Crystal; Space group; Case; Theory; Remark; Result; lab value
AuPd5(010) slab; Cmmm; slab thickness = 11.7 Å; r2SCAN; -; workfunction 5.06 eV; -
Hf2TiTe9; P-1; -; rVV10; -; avg. distance from Ti to its 8 NNs 2.981 Å; -
Mo4V3; R-3; Hf incorporated on the Mo sublattice (next to 2 Mo and 6 V), 1/16 substitution; OFR2; doubtful: it includes the strain energy of another functional's geometry; energy of substitution 0.72 eV; -
SrCu2O2; I41/amd; Fe substituting for Cu, 1 in 12; r2SCAN; -; "total magnetization of the cell 3 μB; largest on-site spin moment 2.716 μB"; -
CdHgSTe; P3m1; neutral Hg vacancy (site 1 of 3), 36-atom cell; r2SCAN; doubtful: the moment doesn't fit the electron count, so bands are partly filled on this k-mesh; "total magnetization of the cell 0.572 μB; largest on-site spin moment 0.051 μB"; -
Mg14YMn; P-6m2; neutral Mn-on-Mg antisite (next to 12 Mg), 32-atom cell, from the pure elements; AM05; doubtful: it includes the strain energy of another functional's geometry; ΔE_f 1.15 eV; -
Ru2LaSb2; -; film, in (101) orientation,, thickness ≈ 8 Å, indices referred to the ordered cell; optB86b-vdW; -; electronic density of states near the Fermi level (within about 0.2 eV) 0.975 states/eV per atom; -
Zn2SrAs2(100) slab; I4/mmm; slab thickness = 8.0 Å; PET-OMAD-S (machine-learned potential); -; surface formation energy 0.79 J m-2; -
Co2Fe2Mn3(10-11) slab; R-3m; slab thickness = 10.5 Å; MEAM (force field); -; surface formation energy 1.86 J m-2; -
YIr2Si2; Cmme; Ta substituting for Y, 1 in 6; r2SCAN; -; "lattice constant a 5.790 Å; unit-cell edge length b 5.794 Å; c-axis length 9.756 Å; avg. dopant–NN distance (16 neighbors) 3.133 Å; volume change per atom -1.490 %"; -
Sc2Sr2BaO6(101) slab; I4/mmm; slab thickness = 12.0 Å; SCAN+rVV10; -; electron affinity χ 1.75 eV; -
Cu5Co5Ru2; P3m1; -; OFR2; doubtful: it includes the strain energy of another functional's geometry; ΔE_f 0.14 eV atom⁻¹; -
PdRb2H4(100) slab; I4/mmm; slab thickness = 6.0 Å; r2SCAN; -; surface formation energy 0.22 J m-2; -
In2ZrI6; R-3; sheet, 4 layers; r²SCAN+rVV10; -; "mean nearest-neighbour distance 2.980 Å; height difference Δz between the highest and lowest atoms 22.52 Å; average spacing between neighboring layers 6.399 Å"; -
CuY2As2; P63/mmc; -; SOGGA; doubtful: it includes the strain energy of another functional's geometry; ΔE_f -1.20 eV atom⁻¹; -
RhTi2N(11-20) slab; R-3m; slab thickness = 4.4 Å; MACE-MPA-0 (machine-learned potential); -; surface formation energy 2.28 J m-2; -
Co4RhTi; F-43m; Mg incorporated on the Ti sublattice, 1/4 substitution; r²SCAN+rVV10; doubtful; "electronic density of states near the Fermi level (within about 0.4 eV) 0.878 states/eV per atom; spin polarization ratio near the Fermi energy -58.81 %; total magnetization of the cell 28.19 μB; largest on-site spin moment 1.905 μB"; -
SmNi2Si2; I4/mmm; (100) surface, 4.0 Å film; r²SCAN+SOC; doubtful: it includes the strain energy of another functional's geometry; surface formation energy 1.58 J m-2; -
ZnCd5S5Te; P3m1; neutral interstitial Zn, 36-atom host supercell; HSE06; -; "calculated widest gap in the density of states around E_F 0.696 eV; calculated energy gap between occupied and unoccupied states 0.696 eV"; -
Sr2Ag4In3Al; P-4m2; neutral Ag interstitial, 30-atom cell; HSE06; -; electronic density of states near the Fermi level (within about 0.4 eV) 0.399 states/eV per atom; -
CdRb2K2P2; R3m; -; PBEsol; doubtful; static dielectric constant κ 8.7; -
In4AuNi(101) slab; P4/mmm; slab thickness = 3.7 Å; PET-OMat-S (machine-learned potential); -; surface formation energy 0.53 J m-2; -
ZnMgSr2; Fm-3m; -; HSE06; -; electronic density of states near the Fermi level (within about 0.4 eV) 0.696 states/eV per atom; -
Ga2PdPtLa; Cmme; Fe incorporated on the Pt sublattice, 1/6 substitution; r2SCAN; -; "lattice constant a 6.066 Å; unit-cell edge length b 6.492 Å; c-axis length 9.905 Å; avg. dopant–NN distance (5 neighbors) 2.492 Å; volume change per atom -0.376 %"; -
InSc5YN7; Cm; neutral N vacancy (site 6 of 7), 28-atom supercell, referenced to the pure elements; PET-OMat-S (machine-learned potential); -; ΔE_f 1.98 eV; -
CoRuTiGe; F-43m; -; HSE06; -; net spin moment 0.25 μB/atom; -
Pd6CuGa5; P2/m; (001) surface, 6.1 Å film; PBEsol; -; calculated bandgap energy 0.00 eV; -
Ga4Fe4Y3; I-42m; neutral Ga-on-Fe antisite defect, 33-atom host supercell; PBEsol; doubtful; total magnetization of the cell 10.29 μB; -
Pt2RhRu5(11-20) slab; P3m1; slab thickness = 4.1 Å; PBEsol; -; workfunction 4.84 eV; -
chalcopyrite CdGeP2; I-42d; Te substituting for Cd, 1 in 10; HSE12s; -; "calculated widest gap in the density of states around E_F 1.433 eV; calculated energy gap between occupied and unoccupied states 1.433 eV"; undoped CdGeP2 (I-42d): band gap 1.8 eV (0 K)
Pb4Sn3S4Se3; Cm; Sb substituting for S (site 3 of 4), 1 in 12; LDA; doubtful: it includes the strain energy of another functional's geometry; energy of substitution 1.88 eV; -
VCr4Te8; P-3m1; Sn incorporated on the Cr sublattice (8-fold site), 1/8 substitution; HSE06; -; "total magnetization of the cell 24.43 μB; largest on-site spin moment 3.340 μB"; -